Calculated properties

Formula & Space group & Case & Method & Remark & Result \\
\hline
Au5Os & Cmmm & - & mBEEF & - & DOS within ~0.2 eV of E_F 0.694 states/eV per atom \\
Sn2PbFe3 & P6/mmm & - & HSE12s & not the ground state & net magnetization 1.5 μB per atom \\
Ra2ZnWO6 & Fm-3m & - & PET-MAD-S 1.6 (machine-learned potential) & - & mean atomic volume 14 Å³/atom \\
InHf2N & P63/mmc & biaxially strained by +2% in the (11-20) plane & PET-MAD-S 1.6 (machine-learned potential) & - & strain-induced change in total energy 10.15 meV atom⁻¹; mean in-plane stress (negative in compression) 4.663 GPa \\
AuNb & Cmme & - & WC+SOC & - & DOS within ~0.2 eV of E_F 0.647 states/eV per atom; average Fermi velocity 5.038 10⁵ m/s \\
wurtzite ZnTe & - & applied [0001]–[1-100] shear of +2.25% & r²SCAN & - & mean distance to the closest neighbouring atom 2.642 Å; minimum distance from Zn to its nearest neighbors 2.640 Å; longest Zn–X distance (X = first-shell neighbor) 2.654 Å \\
W2SiC & Imm2 & - & OFR2 & - & mean atomic volume 13 Å³/atom \\
Cd4Se3O & P-43m & - & PET-OMat-S (machine-learned potential) & - & mean atomic volume 26 Å³/atom \\